Q: What does r2SCAN with HSE06 band edges give for the point defect C_Zr in O2 Zr1 (space group Pca2_1, no. 29) (remark: a further charge may be stable)?
A: The lowest stable defect charge state is -2 e.

Task: estimate the hybrid DFT (HSE06) result for interstitial Hf in monoclinic HfO2 (space group P21/c) (charge -1, spin 1/2, about C1 symmetry, nucleus: Hf with 7 O at 2.04 to 2.25 Å, 5.16 Å from the atom with the most spin) (remark: hardly checked against measurements for such a metal; the orbital term is left out, and may be large; the isotropic part lacks core polarization).
Answer: isotropic hyperfine coupling constant of ¹⁷⁷Hf 19.7 MHz and b(¹⁷⁷Hf) in A∥ = a + 2b 0.46 MHz

Task: estimate the LAK on r2SCAN geometries result for an O atom (bonded to 1 In, 1 Ga and 2 Zn; 2.65 Å from the defect) at an O vacancy (charge 0; the missing O was bonded to 1 Ga and 2 Zn; nearest metals Ga at 1.5 Å, Zn at 1.7 Å, Zn at 1.9 Å, Ga at 2.7 Å and Ga at 2.7 Å) in amorphous InGaZnO4 cooled from the melt at 270 K/ps (remark: such values missed their lab check; a learned potential made the glass; includes a lasting rearrangement of the glass).
Answer: ¹⁷O quadrupolar coupling constant C_Q -2.14 MHz

Q: What does rev-vdW-DF2 give for NO adlayer on Al-terminated Al3Ti(110) (surface cell area 1.4 nm²) (remark: not checked against measurements; the surface itself rearranges; at best metastable in rev-vdW-DF2)?
A: The mean adsorption energy per adsorbate at 2.9 per nm² (negative values mean binding) is -3.04 eV and the mean adsorption energy per adsorbate at 5.7 per nm² (negative values mean binding) is -2.75 eV.

Task: estimate the harmonic transition-state theory on RPBE//rev-vdW-DF2 result for the reaction Al(acac)Cl2* → AlCl2* + acac* on Al-terminated θ-CuAl2(001) (acac: acetylacetonate) (remark: DFT didn't follow the whole path).
Answer: log10 of the reactive sticking probability at 300 °C -11.4

Q: What does PBEsol on rescaled r2SCAN geometries give for a freestanding (100) thin film (t = 0.61 nm) of Al3 Sc1 (space group Pm-3m, no. 221) (3-atomic-layer slab, Al termination on both surfaces, ordered Cl overlayer adsorbed on the upper one at a coverage of 6 atoms/nm²) (remark: not checked against measurements)?
A: The surface binding energy per adsorbed Cl atom with respect to ½ Cl2 (negative if favourable, not ZPE-corrected) is -2.44 eV.

Task: estimate the binary-encounter-Bethe (BEB) theory on Hartree-Fock orbitals with an ωB97M-V threshold result for gaseous MoCl4I (name: tetrachloroiodomolybdenum) (remark: not checked against measurements; its ionization threshold is unsure; Hartree-Fock's electronic state may differ from DFT's).
Answer: Maxwellian electron-impact ionization rate coefficient at T_e = 2 eV 4.3e-16 m³/s, Maxwellian electron-impact ionization rate coefficient at T_e = 3 eV 3.9e-15 m³/s, Maxwellian electron-impact ionization rate coefficient at T_e = 5 eV 2.7e-14 m³/s and Maxwellian electron-impact ionization rate coefficient at T_e = 10 eV 1.4e-13 m³/s

Task: estimate the ωB97M-V//ωB97X-D3(BJ) result for the gas-phase ion-pair formation e⁻ + CuCp(NMe3) → CuCp⁻ + NMe3⁺ + e⁻ (remark: not checked against measurements; a structure keeps a stray imaginary mode).
Answer: E_th (thermochemical, 0 K) 8.52 eV

Q: What does rev-vdW-DF2 give for the reaction CH2CHCHCH2O* + O* → CH2CHCHCHO* + OH* on Rh(211) (remark: this method missed its lab check)?
A: The activation energy relative to the separately adsorbed reactants is 1.27 eV.

Task: estimate the RPBE on rescaled r2SCAN geometries result for cleavage along the (010) plane of Ni1 Si1 (space group Pnma, no. 62) (structure type: MnP, cell edges: b < a < c, plane spacing at cut: 1.67 Å, termination: Ni + Si on both sides) (remark: not checked against measurements).
Answer: relaxed cleavage energy (sum over both faces, 1×1 cell) 3.29 J m-2, rigid decohesion energy (sum over both surfaces, no relaxation) 3.47 J m-2 and peak cohesive stress in unrelaxed cleavage, approximated by the stress at r2SCAN's peak-stress opening 26.6 GPa

Q: What does HSE06-D3//r2SCAN+rVV10 give for aniline adsorbed on fluorinated bixbyite In2O3(111), with 3.4 bridging F per nm² (adsorbed as the whole molecule, 0.56 per square nanometre) (remark: not checked against measurements)?
A: The adsorption energy, negative when adsorption is favourable is -2.08 eV.

Task: estimate the PBE0-D3(BJ) on r2SCAN+rVV10 geometries result for the reaction Si-C + H2 → Si-H + H-C of one molecule with one Si-C bond in amorphous hydrogenated silicon carbonitride (a-SiCN:H) containing 39 at.% hydrogen (Si36N22C28H54 model) (for cleavage of one typical 1.85 Å bond between the Si under attack (bound to 1 H, 1 N, 2 C) and the departing C (bound to 1 H, 3 Si, at 106°, 110° and 116° to that bond)) (remark: the same calculation in r2SCAN+rVV10 missed its lab check on reaction energies; the glass is a bond-switching model).
Answer: reaction energy relative to the gas-phase molecule and the pristine glass (negative = exothermic) 1.46 eV

Q: What does DFT (r2SCAN) give for near-interface Mg_Ga plus H in an a-Al2O3/a-InGa3Zn2O8 stack (distance from interface 1 into the amorphous InGa3Zn2O8: 2.3 Å) (remark: one site in one model; not checked against measurements)?
A: The binding energy with respect to atomic H (positive = exothermic binding) at E_F = E_V of amorphous InGa3Zn2O8 is 5.14 eV, the energy released on binding a free H atom, with the Fermi level at mid-gap of amorphous InGa3Zn2O8 is 4.28 eV and the energy released on binding a free H atom, with the Fermi level at the conduction-band minimum of amorphous InGa3Zn2O8 is 3.43 eV.

Q: What does r2SCAN + defect scattering theory give for Ga on Au's site in Au (space group Fm-3m)?
A: The residual resistivity per atomic percent in the dilute limit is 2.11 μΩ cm per at.%.

Q: What does DFT (r2SCAN) give for interstitial H paired with interstitial N in Mo (space group Im-3m, no. 229) (108-site supercell, pair separation 3.22 Å, 1 common host neighbor, H coordinated by 4 Mo and N by 6 Mo)?
A: The change in total relaxation volume on association of the two defects is -0.1 Å3, the max. displacement of a matrix atom is 0.36 Å, the H Bader charge is -0.52 e, the shortest H-Mo interatomic distance is 1.85 Å, the N Bader charge is -1.51 e and the shortest N-Mo interatomic distance is 1.94 Å.

Task: estimate the r2SCAN ΔSCF on HSE06 geometries result for a C atom (bonded to 4 Si at 1.85 to 1.89 Å; 0.7 Å into the 4H-SiC from the interface at the C face (000-1) of 4H-SiC) in a stack of model 2 of SiO2 on polar 4H-SiC surfaces (remark: atoms' shifts narrowly missed their lab check; one small model of the interface).
Answer: C 1s core-level shift with respect to the mean binding energy in the 4H-SiC interior 0.31 eV